Simulation summary

rhombohedral Au4CuInSn6 (R3, No. 146), Pt replacing Au (Pt(Au)) (site 1 of 4), 1/8 substitution
functional: r2SCAN+SOC
remark: doubtful: it includes the strain energy of another functional's geometry
energy of substitution: -0.9 eV

cubic sodium tetraselenophosphate (I-43m, No. 217), S replacing Se (S(Se)), 1/16 substitution
functional: r2SCAN+D3(BJ)
energy of substitution: -0.4 eV

δ-Pd2Al3, Ni replacing Al (Ni(Al)) (11-fold site), 1/27 substitution
functional: PET-OMat-S (machine-learned potential)
energy of substitution: 1.4 eV

tetragonal nickel disilicide (I4/mmm, No. 139), Al replacing Ni (Al(Ni)), 1-in-8 doping, with -0.75% equibiaxial strain parallel to (001)
functional: SevenNet-0 (machine-learned potential)
energy of substitution: 2.2 eV

Ag2ZnI4 (Pmn21), Hg substituting for Zn, 1 in 4
functional: DFT-LDA
remark: doubtful: it includes the strain energy of another functional's geometry
energy of substitution: 0.9 eV

hexagonal MgMoN2 (P63/mmc, No. 194), Ru replacing Mg (Ru(Mg)), 1/8 substitution
functional: AM05
remark: doubtful: it includes the strain energy of another functional's geometry
energy of substitution: 4.8 eV

rhombohedral PZT 50/50 (R3m, No. 160), Ga replacing Ti (Ga(Ti)), 1/4 substitution
functional: GGA-PBEsol
energy of substitution: 5.6 eV

Zr4RuN2 (Cmcm), S substituting for N, 1 in 8
functional: r²SCAN
energy of substitution: 0.9 eV

Y6SbP2Se3 (P-1), Cl substituting for P, 1 in 6
functional: MACE-MPA-0 (machine-learned potential)
energy of substitution: 0.9 eV

gurimite (barium orthovanadate), Ti replacing vanadium (Ti(V)), 1/4 substitution
functional: r²SCAN
energy of substitution: 1.9 eV

Ta4V9 (R-3m), Cr substituting for V (6-fold site), 1 in 36
functional: GGA-PBEsol
energy of substitution: -0.2 eV

orthorhombic disilicon dinitride oxide (Cmc21, No. 36), Se replacing O (Se(O)), 1/12 substitution
functional: r²SCAN
remark: doubtful: the cell isn't fully relaxed
energy of substitution: 4.9 eV

orthorhombic Pb5Sn3S4Se4 (Pmm2, No. 25), Al replacing Sn (Al(Sn)) (site 3 of 3), 1/6 substitution
functional: TM
remark: doubtful: it includes the strain energy of another functional's geometry
energy of substitution: 0.3 eV

orthorhombic Na2PSe3 (Cmce, No. 64), Si replacing P (Si(P)), 1/4 substitution
functional: GGA-PBEsol
energy of substitution: 0.2 eV

orthorhombic SrYAgSe3 (Cmcm, No. 63), Br replacing Se (Br(Se)) (5-fold site), 1/18 substitution
functional: HSE
energy of substitution: 1.1 eV

In3Ga2AlSb6 (Pm), As substituting for Sb (next to 1 Ga and 3 In), 1 in 12
functional: PET-MAD-S 1.6 (machine-learned potential)
energy of substitution: -0.3 eV

AgCu6 (R-3), In substituting for Ag, 1 in 4
functional: r2SCAN+SOC
remark: doubtful: it includes the strain energy of another functional's geometry
energy of substitution: -0.3 eV

monoclinic TiZr2TaSe8 (C2/m, No. 12), Br replacing Se (Br(Se)) (site 1 of 4), 1/16 substitution
functional: SevenNet-0 (machine-learned potential)
remark: doubtful: it includes the strain energy of another functional's geometry
energy of substitution: -0.3 eV

HfTeH2 (R3m), I substituting for Te, 1 in 16
functional: rMS-RPBEl
remark: doubtful: it includes the strain energy of another functional's geometry
energy of substitution: 1.3 eV

1T-titanium diselenide (P-3m1, No. 164), Cd replacing Ti (Cd(Ti)), 1/9 substitution
functional: HSE06+D3(BJ)
energy of substitution: 4.4 eV

Y3ScO6 (R-3), Ag substituting for Y, 1 in 12
functional: DFT-LDA
remark: doubtful: it includes the strain energy of another functional's geometry
energy of substitution: 10.7 eV

SnGe3O8 (C2), B substituting for Ge (site 2 of 2), 1 in 6
functional: r2SCAN+D3(BJ)-ATM
remark: doubtful: it includes the strain energy of another functional's geometry
energy of substitution: 0.6 eV

monoclinic Ca3Ni2Ga3 (P21/m, No. 11), Hf replacing Ca (Hf(Ca)) (9-fold site), 1/12 substitution
functional: WC
remark: doubtful: it includes the strain energy of another functional's geometry
energy of substitution: 0.2 eV

A15 Mo3Al (Pm-3n, No. 223), Li replacing Mo (Li(Mo)), 1/24 substitution
functional: r²SCAN
energy of substitution: 2.1 eV

trigonal CaScPt2Ga2 (P-3m1, No. 164), Nb replacing Sc (Nb(Sc)), 1/6 substitution
functional: GGA-PBEsol
energy of substitution: 1.6 eV

monoclinic HgIn2PbCl4 (C2/m, No. 12), Sn replacing In (Sn(In)), 1/6 substitution
functional: AM05
energy of substitution: 0.8 eV

hexagonal Hf2AuN (P63/mmc, No. 194), In replacing Au (In(Au)), 1/8 substitution
functional: GGA-PBEsol
energy of substitution: 0.1 eV

fluorite-type neptunium dihydride, Ta replacing Np (Ta(Np)), 1/16 substitution
functional: DFT-LDA
remark: not the ground state
energy of substitution: -1.1 eV

monoclinic In7P6Sb (Cm, No. 8), Mg replacing In (Mg(In)) (site 5 of 7), 1/21 substitution
functional: HSE
energy of substitution: -0.3 eV

tetragonal LaRh2B2N (I4/mmm, No. 139), O replacing N (O(N)), 1/5 substitution
functional: r²SCAN
energy of substitution: -1.6 eV

orthorhombic Ge3Si2 (Imm2, No. 44), Sn replacing Si (Sn(Si)) (site 2 of 4), 1/20 substitution
functional: HSE
energy of substitution: 0.3 eV

CaSnO3 (R-3), Ti substituting for Sn, 1 in 8
functional: MACE-MPA-0 (machine-learned potential)
energy of substitution: -3.9 eV